YSn₂ [Cmmm, orthorhombic] by r²SCAN -> crystal density 6.54 g cm⁻³, energy above the lowest-energy combination of other phases 146 meV/atom, cohesive energy (E_coh) 4.04 eV atom⁻¹, total density of states (TDOS) at EF 0.47 per eV per atom